First-principles data

[r2SCAN] tetragonal lead titanate, Ca_Pb center: net atomic charge of Ca from Bader analysis, defect charge state 0 = 1.63 e